transition-state theory on r²SCAN+rVV10 (no better than guessing on published processes) run on clean Ru(0001) surface versus an a-TiO2 surface with 4.1 OH groups per nm², initial uptake of (2,4-dimethylpentadienyl)(ethylcyclopentadienyl)ruthenium with no inhibitor, precursor at 10 Pa (remark: this method missed its lab check on sticking probabilities; first steps on ideal surfaces, not a film's selectivity; one patch of a glass that a learned potential made; this approach missed its lab check on selectivity; uptake on Ru(0001) may be too high; uptake on TiO2 is rough) finished: log10 of the uptake rate on Ru(0001) over that on TiO2 (250 °C) = 1.7, log10 of the uptake rate on Ru(0001) over that on TiO2 (350 °C) = 2.2